Ti(CH3CH(CH3)O)4(NH) adsorbed on N/Ti-terminated TiN(100)
functional: rev-vdW-DF2
shortest bond from adsorbate Ti to surface N: 2.12 Å
shortest bond from adsorbate Ti to surface Ti: 2.94 Å
shortest bond from adsorbate O to surface Ti: 1.99 Å
shortest bond from adsorbate N to surface Ti: 1.95 Å
C-C bond length within the adsorbate: 1.53 Å
longest Ti-O bond length within the adsorbate: 2.19 Å